B2GP-PLYP-D3(BJ)//ωB97X-D3(BJ) gives the gas-phase ion-pair formation e⁻ + SnH2Me → SnH2⁺ (as loosely held pieces) + CH3⁻ + e⁻ (remark: not checked against measurements) a thermochemical onset at 0 K of 9.34 eV.
LAK on r2SCAN geometries gives an O atom (bonded to 3 In and 1 Zn; 2.50 Å from the defect) at an O vacancy (charge +2; the missing O was bonded to 4 In; nearest metals In at 2.1 Å, In at 2.2 Å, In at 2.3 Å, In at 2.3 Å and In at 3.4 Å) in amorphous ternary oxide containing indium and zinc in a mole ratio of 5 to 1 (remark: such values missed their lab check; a learned potential made the glass; includes a lasting rearrangement of the glass) a C_Q (e²qQ/h) of ¹⁷O of 2.37 MHz.
rev-vdW-DF2//r2SCAN+rVV10 predicts that the reaction Mo(PhEt)2 → Mo(PhEt)* + PhEt (Mo(PhEt)2 = bis(ethylbenzene)molybdenum) on methylated amorphous SiO2 with 2.8 × 10¹⁴ Si-CH3/cm² and 1.4 × 10¹⁴ OH/cm² (SiOCH model) (supercell area of 1.45 nm²) (remark: not checked against measurements; one patch of a glass that a learned potential made; the slab may have a lower form) has a ΔE_rxn (separated reactants → adsorbed products) of 1.61 eV, an E(separated products) − E(separated reactants) of 2.24 eV and a product desorption energy of 0.63 eV.
RPBE//rev-vdW-DF2 predicts that the reaction Ru(CH3C(O)CC(CH3)O)(acac)(CO)2* → Ru(acac)(CO)2* + CH3C(O)CC(CH3)O* on Al-terminated RuAl(100) (acac: acetylacetonate) (remark: a bond is so stretched that an adsorbate may be little more than its pieces; the barrier may be too low, as DFT didn't follow the whole path) has an activation energy from the adsorbed reactant of 0.51 eV.
r2SCAN+rVV10 gives the etch step *AlF2 + *F → AlF3(g) (the Al is an adatom, and takes F from the terrace) on (110) surface of NiAl with 9.7 terrace F per nm² (cell area 0.92 nm²) (remark: not checked against measurements; other bonds change too) an energy change of reaction through to fully separated products of 1.28 eV, a reaction energy with the products still adsorbed of -1.07 eV, a desorption energy (E_des) of the gas-phase product of 2.35 eV and an E_des of the product from its lowest-energy adsorbed state found of 2.27 eV.
DFT (r2SCAN) gives a free-standing 0.59 nm thick (001) film of NbAs (I41md) (4 atomic layers, unlike faces with the top one Nb-terminated, with 8.3 Cl atoms/nm² adsorbed in an ordered layer on the top face, 300 K, current along the less conductive in-plane <100> axis) (remark: not checked against measurements) a conductance per unit width in the ballistic limit (Fermi energy shifted by -0.2 eV) of 3.19 G₀/nm, a conductance per unit width in the ballistic limit (Fermi energy shifted by -0.1 eV) of 2.55 G₀/nm, a conductance per unit width in the ballistic limit (Fermi energy shifted by +0.1 eV) of 1.98 G₀/nm and a conductance per unit width in the ballistic limit (Fermi energy shifted by +0.2 eV) of 1.95 G₀/nm.
DFT (r2SCAN) predicts that oxygen substituting for carbon complexed with boron substituting for carbon in 4H-carborundum (P6_3mc) (4H polytype, charge -1, on the C site with 4 Si at 1.89 Å, atom: O with 2 Si at 1.67 Å, part of the defect) has a net Bader charge on O in the ground state of -1.67 e.
RPBE//rev-vdW-DF2 gives C2H4* → CH2CH* + H* on Ir(111) precovered with 7.8 CH/nm² (A = 1.03 nm²) (remark: any barrier to entering the layer is left out) a transition-state level on the energy profile, with the gas-phase reactant as zero of 0.65 eV.
PBEsol ΔSCF on HSE06 geometries predicts that a Ga atom (bonded to 3 N at 1.90 to 1.93 Å; 1.9 Å from the defect's centre; 0.8 Å into the GaN from the interface at the Ga face (0001) of GaN) at an N vacancy (charge +1; 1.4 Å into the GaN from the interface at the Ga face (0001) of GaN) in a stack of Si3N4 on the polar faces of GaN (remark: atoms' shifts narrowly missed their lab check; one small model of the interface) has a Ga 2p CLS vs. the same atom with the defect absent of 0.59 eV, an initial-state Ga 2p binding energy shift relative to the same atom in the defect-free structure of 0.99 eV and a screening part of the defect-induced Ga 2p core-level shift (same atom, with vs. without the defect) of -0.40 eV.
LDA on r2SCAN+rVV10 geometries gives a wurtzite-phase AlN(0001) layer between two aluminum (111) contacts held at the same potential (film thickness 6 cation planes, face-centered cubic aluminum strained in-plane to match the film, atomically sharp interfaces, single-domain state) (remark: the same calculation in HSE06 missed its lab check; the film is so thin that its interfaces distort its middle; an electrode reconstructed) a Schottky barrier for electrons ΦBn (P away from the contact) of 1.91 eV, a Schottky barrier for electrons ΦBn (P toward the contact) of 1.98 eV, a hole injection barrier at the electrode from which the polarization points away of 2.41 eV and a p-type SBH (polarization into the interface) of 2.34 eV.
hybrid DFT (HSE06) predicts that In/Ta co-doped tetragonal Hf0.5Zr0.5O2 (P42/nmc) with 3.12% In and 3.12% Ta on the cation sites (stress-free, Hf15Zr15InTaO64 SQS supercell, one configuration) (remark: not checked against measurements; the cell is held, and may deform if free) has a mean optical dielectric constant of 4.60.
DFT (r2SCAN) gives an O atom (bonded to 1 In and 2 Zn; 3.31 Å from the defect) at interstitial H (charge -1; as a hydroxyl; nearest metals Ga at 2.5 Å, Zn at 2.7 Å, In at 2.8 Å, Ga at 3.4 Å and Zn at 3.6 Å) in amorphous In-Ga-Zn oxide (In:Ga:Zn = 1:1:4) (remark: not checked against measurements; a learned potential made the glass; metals trap two of the electrons, and in HSE06 such forms are almost never as stable as charge +1; includes a lasting rearrangement of the glass; without the cell's charged background, about 0.2 eV higher per unit of positive charge; with the core hole its sign may differ) an initial-state O 1s core-level binding energy shift relative to the O average in the defect-free film of -0.48 eV and an initial-state oxygen 1s core-electron binding energy minus that of the same atom without the defect of 0.07 eV.
ωB97M-V//ωB97X-D3(BJ) predicts that the Rh(PF3)4 + H⁻ channel of DEA to gaseous RhH(PF3)4 (remark: not checked against measurements) has a thermochemical onset at 0 K of 2.48 eV.
r2SCAN ΔSCF on HSE06 geometries gives an Al atom (bonded to 4 O at 1.76 to 1.77 Å; 5.2 Å into the amorphous Al2O3 from the interface) in a stack of amorphous Al2O3 on an amorphous InGaZn4O7 substrate (remark: atoms' shifts narrowly missed their lab check; one small model of the interface; the frozen core made Al's shifts 12% off in test molecules) an aluminum 2p binding energy minus its average over the interior of the amorphous Al2O3 layer of 0.21 eV.
DFT (r2SCAN) gives an O atom (bonded to 3 In; 3.70 Å from the defect) at an O vacancy (charge +2; the missing O was bonded to 3 In; nearest metals In at 2.1 Å, In at 2.6 Å, In at 3.4 Å, In at 3.5 Å and In at 3.5 Å) in amorphous ternary oxide containing indium and zinc in a mole ratio of 2 to 1 (remark: not checked against measurements; a learned potential made the glass; without the cell's charged background, about 0.2 eV higher per unit of positive charge; with the core hole its sign may differ) an initial-state O 1s core-level binding energy shift relative to the O average in the defect-free film of -0.37 eV and an initial-state oxygen 1s core-electron binding energy minus that of the same atom without the defect of 0.03 eV.
HSE06 on r2SCAN geometries predicts that an O atom (bonded to 1 In, 1 Ga and 2 Zn; 3.99 Å from the defect) at interstitial H (charge -1; as a hydroxyl; nearest metals Zn at 2.5 Å, In at 2.7 Å, Zn at 2.7 Å, Ga at 3.0 Å and Zn at 3.2 Å) in amorphous InGaZnO4 with a low mass density of 5.24 g cm⁻³ (remark: such values missed their lab check; a learned potential made the glass; metals trap two of the electrons, and in HSE06 such forms are almost never as stable as charge +1; includes a lasting rearrangement of the glass) has a C_Q (e²qQ/h) of ¹⁷O of 2.07 MHz.